Simulation summary

BClS (space group No. 62)
functional: r2SCAN+rVV10
formation energy per atom: -0.75 eV atom⁻¹

Cl₈O₂Se₄Te₃W₂ (space group No. 9)
functional: r2SCAN+U+rVV10
formation energy per atom: -0.84 eV atom⁻¹

Rb2LiSbCl6 (space group Fm-3m)
functional: r2SCAN+rVV10
formation energy per atom: -1.81 eV atom⁻¹

BiCa₂In₈ (space group No. 123)
functional: r²SCAN
formation energy per atom: -0.26 eV atom⁻¹

AlAu₃Ba₂Ge₄ (space group No. 115)
functional: r²SCAN
formation energy per atom: -0.52 eV atom⁻¹

CsFS₂Th (space group No. 11)
functional: r2SCAN+rVV10
formation energy per atom: -2.63 eV atom⁻¹

Ba3GeO (space group I4/mcm)
functional: r2SCAN+rVV10
formation energy per atom: -1.55 eV atom⁻¹

Eu5(PO4)3Cl (space group P63/m)
functional: r²SCAN
formation energy per atom: -3.09 eV atom⁻¹

Cu₄Ir₂La₃ (space group No. 12)
functional: r²SCAN
formation energy per atom: -0.40 eV atom⁻¹

LaY2In3Te6 (space group C2/m)
functional: r2SCAN+rVV10
formation energy per atom: -1.17 eV atom⁻¹

Sc2Au7Zn12 (space group P-3)
functional: r²SCAN
formation energy per atom: -0.32 eV atom⁻¹

Rb2PtTeS (space group Imm2)
functional: r2SCAN+rVV10
formation energy per atom: -0.98 eV atom⁻¹